Computed values

Formula & System & Functional & Remark & Decadic logarithm of the uptake rate ratio r(Ru(0001))/r(SiOCH) at 150 °C \\
\hline
clean Ru(0001) vs. SiOCH modelled as methylated a-SiO2 with 2.8 Si-CH3/nm² and 1.4 OH/nm² & initial uptake of tricarbonyl(trimethylenemethane)ruthenium after the inhibitor benzotriazole (100 Pa; a layer with a one-molecule gap in each cell wherever it stays), precursor at 10 Pa & transition-state theory on r2SCAN+rVV10 (no better than guessing on published processes) & this method missed its lab check on sticking probabilities; first steps on ideal surfaces, not a film's selectivity; one patch of a glass that a learned potential made; the slab may have a lower form; this approach missed its lab check on selectivity; uptake on Ru(0001) may be too high; uptake on SiOCH may be too low & 11.0 \\